At the r2SCAN meta-GGA level, Nb4GaGeC2 (No. 187) shows a shear modulus of 99 GPa and a tensile modulus of 255 GPa.

According to r2SCAN meta-GGA, TcAl4 (No. 8) has a formation energy per atom of -0.40 eV per atom.

At the r2SCAN+rVV10 level, PdPtTe3 (No. 166) shows a formation energy per atom of -0.39 eV per atom.

At the GW (G₀W₀@r2SCAN) level, Lu2O2(O2) (No. 12) (start: r²SCAN) shows a theoretical band gap of 6.43 eV.

At the HSE06+D3 level, GaSe2 (No. 2) shows a magnetization M of 0.00 Bohr magnetons per atom.

According to r2SCAN meta-GGA, ScNi5 (No. 191) has a highest magnetic moment on any atom of 0.52 μB, a volume magnetization μ0M of 0.30 T, a Fermi-level spin polarization magnitude of 51 % and an energy gain of the FM state over the most stable alternative spin configuration of 24 meV per magnetic atom.

According to r2SCAN+rVV10, the (100) surface of osarsite (OsAsS) (P21/c) has a specific surface energy of 1.79 J m⁻².

At the r2SCAN meta-GGA level, ZrNiSi (No. 62) shows a mass per unit volume of 6.63 g/cm^3, a signed distance to the hull of all other phases (positive above) of -36 meV/atom, a cohesive energy per atom of 5.94 eV per atom and a DOS at the Fermi level of 0.16 per eV per atom.

At the r2SCAN meta-GGA level, MnFe53 (No. 155) (remark: the magnetic order is undecided) shows a highest magnetic moment on any atom of 3.74 μB, a volume magnetization μ0M of 2.65 T, a Fermi-level spin polarization magnitude of 65 % and an energy gain of the FM state over the most stable alternative spin configuration of 2 meV per magnetic atom.

According to r2SCAN+DMFT at 600 K, hausmannite (Mn3O4) (double counting: following, kelvin: 600) has a magnetic-ion contribution to the states at the poorer edge of the DMFT gap (0 if there is no gap or a wide band sets it) of 72 %.

According to HSE06 hybrid DFT, CsAg2AuTe2 (No. 12) has a theoretical band gap of 1.08 eV.

According to HSE06 hybrid DFT, Ba17GaCr12S36 (No. 1) has a mass per unit volume of 4.44 g/cm^3 and a signed distance to the hull of all other phases (positive above) of 70 meV/atom.

At the DFT (PBEsol) level, Y3TaN4 (No. 65) shows a bulk modulus B0 of 213 GPa.

According to r2SCAN+U, the (011) surface of MnV2O5 (No. 63) has a specific surface energy of 0.75 J m⁻².

At the r2SCAN, Reuss's bound at 300 K level, In2TiO5 (No. 62) shows a r2SCAN Reuss-averaged bulk modulus at 300 K of 173.8 GPa.

According to r2SCAN meta-GGA, Ba8Zn7Tc(CO3)8F16 (No. 6) has a mass per unit volume of 5.02 g/cm^3, a signed distance to the hull of all other phases (positive above) of 47 meV/atom and a cohesive energy per atom of 5.26 eV per atom.